crystal & system & theory & remark & result \\
\hline
loss of one H atom from adsorbed CH$_{3}$NH to the Si/Ti-terminated Ti$_{5}$Si$_{3}$(0001) surface, leaving CH$_{3}$N* and H* & - & r2SCAN+rVV10//rev-vdW-DF2 & not checked against measurements; run without spin, with rev-vdW-DF2's change with spin added; the program warned about an electronic state & reaction energy relative to isolated adsorbed species, without coadsorbate interactions -2.00 eV \\
SiBr(CH$_{3}$)$_{3}$* dissociation into SiBr(CH$_{3}$)$_{2}$* and CH$_{3}$* on Mo(110) & - & RPBE//rev-vdW-DF2 & not checked against measurements & reaction energy relative to isolated adsorbed species, without coadsorbate interactions 1.30 eV \\
SiI$_{2}$N(C(CH$_{3}$)(NCH(CH$_{3}$)$_{2}$))(CH(CH$_{3}$)$_{2}$)* → iPr-amd* + SiI$_{2}$* on the Co/Si-terminated CoSi(100) surface & iPr-amd: N,N'-diisopropylacetamidinate & RPBE//rev-vdW-DF2 & not checked against measurements & reaction energy relative to isolated adsorbed species, without coadsorbate interactions -1.38 eV \\
reaction NH$_{2}$* + O* → NH* + OH* on Ni-terminated δ-Ni$_{2}$Si(100) (axes b < a < c) & - & r2SCAN+rVV10//rev-vdW-DF2 & not checked against measurements & reaction energy relative to isolated adsorbed species, without coadsorbate interactions 0.55 eV \\
amorphous SiO$_{2}$ with 4.1 OH per 100 Å² of surface & reaction APTES → C9H22NO3Si* + H* (by N-H scission, opening one of the surface's Si-O bonds; APTES = (3-aminopropyl)triethoxysilane), 1.45 nm² periodic slab model & rev-vdW-DF2//r2SCAN+rVV10 & not checked against measurements; one patch of a glass that a learned potential made; the slab has a lower form & reaction energy with the products still adsorbed, referenced to the separated reactants -1.14 eV \\
elementary step IrCl$_{2}$* → IrCl* + Cl* on the Si-terminated (011) surface of IrSi (axes b < a < c) & - & optB88-vdW//rev-vdW-DF2 & this method puts whole depositions too far uphill & reaction energy relative to isolated adsorbed species, without coadsorbate interactions -0.61 eV \\
the reaction Rh(C2H4)* → Rh* + C2H4* on Rh(111) & - & r2SCAN+rVV10//rev-vdW-DF2 & this method puts whole depositions too far uphill; the slab's lower magnetic state isn't used & reaction energy relative to isolated adsorbed species, without coadsorbate interactions 0.32 eV \\
the reaction Ti(NH2)I3* → TiI3* + NH2* on N/Ti-terminated TiN(100) & - & RPBE//rev-vdW-DF2 & this method puts whole depositions too far uphill & reaction energy relative to isolated adsorbed species, without coadsorbate interactions 1.24 eV \\
CH$_{3}$CO* dissociation to CH$_{3}$C* + O* at the (0001) surface of ruthenium & - & RPBE//rev-vdW-DF2 & not checked against measurements & reaction energy relative to isolated adsorbed species, without coadsorbate interactions -0.98 eV \\
CH$_{3}$NH$_{2}$(ads) → CH$_{3}$(ads) + NH$_{2}$(ads) on Si-terminated t-MoSi$_{2}$(112) & - & optB88-vdW//rev-vdW-DF2 & not checked against measurements & reaction energy relative to isolated adsorbed species, without coadsorbate interactions -1.24 eV \\
the reaction CH3N(CH3)CH2CHN(CH2)CH3* → CH3N(CH3)CH2CN(CH2)CH3* + H* on Al/Co-terminated CoAl(110) & - & r2SCAN+rVV10//rev-vdW-DF2 & not checked against measurements; the slab's lower magnetic state isn't used & reaction energy relative to isolated adsorbed species, without coadsorbate interactions -0.52 eV \\
amorphous Al2O3 with 7.2 OH per nm² & reaction O-H* + MoO2Cl2 → O-MoO2Cl* + HCl at a full inhibitor layer of pivalic acid (bound by tBuCOOH + OH* → C5H9O2* + H2O; 3.6 per nm²), less one molecule per cell,, 1.11 nm² cell & r2SCAN+rVV10 & not checked against measurements; one patch of a glass that a learned potential made; the slab has a lower form & overall energy change of reaction from isolated reactants to isolated products -0.23 eV \\